Computed values

Compound; Symmetry; Case; Theory; Remark; Energy relative to the ferromagnetic start [meV per Co atom]
trigonal ordered Ta0.25Nb0.75Co2; #156; NSP calculation; LDA; doubtful: it includes the strain energy of another functional's geometry; -0.73
trigonal CoAg2Al3; #156; NSP calculation; WC; doubtful: it includes the strain energy of another functional's geometry; 30.73
hexagonal Pd3Co3GeSi2; #174; NSP calculation; PW91; doubtful: it includes the strain energy of another functional's geometry; 25.28
CoAl; R-3m; spins alternating (10-11) planes; PBE; doubtful: it includes the strain energy of another functional's geometry; 21.76
hexagonal CoPt; #194; ferromagnetic (0001) planes stacked antiferromagnetically; WC; doubtful: it includes the strain energy of another functional's geometry; 112.4
spinel cobalt orthosilicate; -; ferromagnetic (001) planes stacked antiferromagnetically; PBEsol; doubtful: it includes the strain energy of another functional's geometry; 182.7
tetragonal LiSr2CoN2; #136; NSP calculation; LDA; doubtful: it includes the strain energy of another functional's geometry; 299.7
tetragonal ordered Co2Sb0.75As0.25; #99; NSP calculation; LDA; doubtful: it includes the strain energy of another functional's geometry; 0.46
rhombohedral CoAg; #166; NSP calculation; RPBE; -; 419.5
Co; Fm-3m; no spin; PBEsol; doubtful; 126.8
orthorhombic WCo3; #47; ferromagnetic (110) planes stacked antiferromagnetically; PBE; doubtful: it includes the strain energy of another functional's geometry; 33.18